Computed values

r2SCAN run on Ba2Zn3In4Sn [P-4m2] finished: minimum zinc–indium bond distance d_min = 2.70 angstrom, minimum indium–tin bond distance d_min = 2.91 angstrom, minimum barium–indium bond distance d_min = 3.61 angstrom
r2SCAN run on In3Sc3Zn2 [P-62m, no. 189] finished: minimum scandium–zinc bond distance d_min = 2.84 angstrom, minimum zinc–indium bond distance d_min = 2.85 angstrom
r2SCAN run on FSeSr [Immm, no. 71] finished: NN Se–Se separation = 2.36 angstrom, minimum strontium–fluorine bond distance d_min = 2.46 angstrom
r2SCAN run on MoNi2Si3 [Pmc21] finished: minimum nickel–silicon bond distance d_min = 2.24 angstrom, minimum molybdenum–silicon bond distance d_min = 2.49 angstrom